Simulation summary

crystal & space group & lab value & theory & remark & result \\
\hline
(ClO2)SbF6 & P2/c & - & r²SCAN+rVV10 & - & net magnetic moment μ 0.00 μB/atom \\
antifluorite Rb2Te & Fm-3m & - & DFT (PBE) & - & V/N 53.1 Å^3/atom \\
MgSn2O5 & Cm & - & r²SCAN+rVV10 & - & net magnetic moment μ 0.00 μB/atom \\
intermetallic VMnPd2 & I4/mmm & - & r2SCAN meta-GGA & - & V/N 14.5 Å^3/atom \\
thallium praseodymium mercury telluride (TlPrHgTe3) & R3m & - & r²SCAN+rVV10 & - & V/N 35.9 Å^3/atom \\
cubic perovskite CsCaF3 & - & - & DD-r²SCANH with spin-orbit coupling & - & calculated electronic band gap 12.29 eV \\
La2Ge2Te & I4/mmm & - & DFT (PBE) & - & V/N 28.1 Å^3/atom \\
LuPtAs & F-43m & - & r2SCAN meta-GGA & - & net magnetic moment μ 0.00 μB/atom \\
Gd3CrO5Te & P4mm & - & r²SCAN+U & - & mass per unit volume 7.52 g/cm3; formation energy with respect to competing phases 269 meV per atom \\
V8O7F2 & P-3m1 & - & r²SCAN+rVV10 & - & largest local moment 2.12 μB; magnetisation μ_0M 0.00 T; energy advantage of parallel spin alignment over the best alternative arrangement -420 meV per magnetic atom \\
sodium lithium aluminum fluoride (NaLi2AlF6) & Iba2 & - & PBE0 & - & calculated direct band gap 10.36 eV; mass per unit volume 2.65 g/cm3; formation energy with respect to competing phases 14 meV per atom \\
rubidium nickel fluoride (RbNiF3) & P63/mmc & RbNiF3 (6H, P63/mmc): density 4.74 g/cm³ (powder, X-ray density, X-ray diffraction) & r²SCAN+U & - & mass per unit volume 4.25 g/cm3 \\
intermetallic Mn2CuBe & P4/nmm & - & r²SCAN+rVV10 & - & mass per unit volume 6.44 g/cm3; atomization energy per atom 3.76 eV per atom; DOS(E_F) 0.21 per eV per atom \\
LiLaTiO4 & I4mm & - & HSE06 hybrid DFT & - & E_f -3.08 eV per atom \\
nickel hafnium tungsten oxide (NiHfWO6) & P42nm & - & r²SCAN+U & the magnetic order is undecided & largest local moment 1.71 μB; magnetisation μ_0M 0.23 T; energy advantage of parallel spin alignment over the best alternative arrangement 0.0 meV per magnetic atom \\
BiSbBr2 & C2/m & - & HSEsol & - & E_f -0.40 eV per atom \\